Calculated properties

With CCSD(T)//ωB97X-D3(BJ), we obtain for the gas-phase ion-pair formation e⁻ + BMe2(NSi2H6) → BMe2⁺ + NSi2H6⁻ + e⁻ (remark: not checked against measurements) a thermodynamic threshold energy at 0 K of 8.86 eV.
With CCSD(T)//ωB97X-D3(BJ), we obtain for e + CH<sub>3</sub>Cl → H + CH<sub>2</sub>Cl+ + 2e (dissociative ionization, gas phase) a thermodynamic threshold energy at 0 K of 12.91 eV.
Calculations on electron-impact ion-pair formation of P⁺ and O⁻ from gas-phase PO with CCSD(T)//ωB97X-D3(BJ) (remark: not checked against measurements) yield a thermodynamic threshold energy at 0 K of 15.08 eV.
Calculations on e + NiCl<sub>2</sub> → Cl + NiCl+ + 2e (dissociative ionization, gas phase) with B2GP-PLYP-D3(BJ)//ωB97X-D3(BJ) (remark: not checked against measurements) yield a thermodynamic threshold energy at 0 K of 12.98 eV.